DFT results

Crystal, Symmetry, Theory, ΔH_f [eV/atom]
BiLiTl2, "Fm-3m, cubic", DFT (r2SCAN), -0.12
PbBrF, P4/nmm, HSE06+D3, -1.74
MgNi2P2, I4/mmm, DFT (r2SCAN), -0.59
Li3S3Sb, "R3m, rhombohedral", DFT (r2SCAN), -1.06
InLuSrTe3, "C2/m, monoclinic", hybrid DFT (HSE06), -1.32
Al2Br4Hg3S2, "P-1, triclinic", r²SCAN+rVV10, -0.88
Cu3NiSi4Y4, "Pmm2, orthorhombic", DFT (r2SCAN), -0.74
K2TiWN4, I-4, hybrid DFT (HSE06), -0.82
NbSeBr, R3m, r²SCAN+D4, -1.10
Bi2O4TeTh, "P4/mmm, tetragonal", DFT (r2SCAN), -2.14
LiMnO4Sm, "I4mm, tetragonal", DFT (r2SCAN), -2.64
H4InO4Rb, "C2, monoclinic", DFT (PBEsol), -1.33
GaNi5PdTe2, "I4mm, tetragonal", DFT (r2SCAN), -0.23
Ca5P8, P-1, r²SCAN+rVV10, -1.07
KNbO5Ta, "Amm2, orthorhombic", r²SCAN+rVV10, -2.87
In2MgSe4, "R-3m, rhombohedral", rev-vdW-DF2, -0.73
B4BeNi3, "Pmm2, orthorhombic", DFT (r2SCAN), -0.12
Ba11F21Sb3Te5, "P3m1, trigonal", HSE06+D3, -3.29
Rb3BN2, C2/c, r²SCAN+rVV10, -0.55
BaMgPBr, P3m1, r²SCAN+rVV10, -1.49
Cu2SiTe3, "Cc, monoclinic", DFT (r2SCAN), -0.11
La3Sb5Ti, "P6_3/mcm, hexagonal", r²SCAN+rVV10, -1.19
Ni2FeSbO6, R-3, r²SCAN+U, -1.46
BeGe2F6, C2, r²SCAN+rVV10, -2.61
BiMo2O8Tl, "Ima2, orthorhombic", DFT (r2SCAN), -1.86
B20 CoGe, -, DFT (r2SCAN), -0.02
Y4P3Se, Pm-3m, DFT (r2SCAN), -1.97
Cs6InPb8, R-3, r²SCAN+rVV10, -0.30
Cs2TeSe4, Cmcm, r²SCAN+rVV10, -0.78
Au2GaLi, "Fm-3m, cubic", DFT (r2SCAN), -0.42
CsAl3O5, C2/c, DFT (r2SCAN), -2.98
CNTh2, "I4_1/amd, tetragonal", DFT (r2SCAN), -1.10